monoclinic Ba₃PO₂N₂H (space group P2₁/c, #14) / hybrid DFT (HSE06) / theoretical energy band gap: 3.67 eV
TaNbMo2B4 (space group Pm) / DFT-PBEsol / compression modulus: 307 GPa
monoclinic InAlO₃ (space group C2/m, #12) / DFT (r2SCAN) / magnetic moment per atom: 0.00 μB per atom
orthorhombic TlNbB₂O₆ (space group Pna2₁, #33), (100) facet / DFT (r2SCAN) / surface formation energy: 0.27 J/m^2
monoclinic LaAuI₂ (space group C2/m, #12) / hybrid DFT (HSE06) / theoretical smallest direct gap: 2.02 eV / theoretical band gap with SOC: 1.76 eV
triclinic Zn₁₅Hf₁₆RuO₄₈ (space group P1, #1), (110) facet / DFT (r2SCAN) / surface formation energy: 1.46 J/m^2
orthorhombic ScAlSe₃ (space group Pnma, #62) / r2SCAN+rVV10 / average volume per atom: 25.6 Å³/atom
trigonal LiNb₂CO₂ (space group P3̄m1, #164) / DFT (r2SCAN) / magnetic moment per atom: 0.00 μB per atom
orthorhombic NiIrSn₂ (space group Pnnm, #58), (011) facet, sites: 1 / RPA, on RPBE's structures / adsorption energy ΔE_ads of H at the random-phase approximation (RPA) level: -0.65 eV
trigonal Hf₂N₂Te (space group P3̄m1, #164), (101̄2) facet / DFT-PBEsol / surface formation energy: 0.95 J/m^2
triclinic Cs₆NaPb₅Br₁₈ (space group P1̄, #2) / r2SCAN+rVV10 / compression modulus: 20 GPa
hexagonal HfTi₂C₂Bi (space group P6₃/mmc, #194) / DFT (r2SCAN) / magnetic moment per atom: 0.00 μB per atom